First-principles data

## H2O adsorbed on Rh(111) precovered with 1.9 acac per nm², 1.57 nm² cell, acac: acetylacetonate
rev-vdW-DF2 results
remark: this method missed its lab check on clean surfaces; the clean surface's cell may differ in width
change in adsorbate binding energy from the clean surface (positive = weakened, negative = strengthened): -0.30 eV